{"compound": "LuSbO4", "space_group": "P21/c, #14", "method": "r2SCAN", "calculated density [g/cm3]": 8.22, "formation energy ΔE_cp relative to the most competing phases [meV per atom]": -65, "cohesion energy [eV/atom]": 5.64}
{"compound": "AlMoO9P2", "space_group": "I4cm, #108", "method": "r2SCAN+U", "calculated density [g/cm3]": 3.18, "formation energy ΔE_cp relative to the most competing phases [meV per atom]": -10}
{"compound": "Zn4NaAs3", "space_group": "R-3m, #166", "method": "r2SCAN+rVV10", "calculated density [g/cm3]": 5.33, "formation energy ΔE_cp relative to the most competing phases [meV per atom]": -16, "cohesion energy [eV/atom]": 2.47}
{"compound": "Cr3MgO6", "space_group": "R3, #146", "method": "r2SCAN+rVV10", "calculated density [g/cm3]": 4.82, "cohesion energy [eV/atom]": 5.52}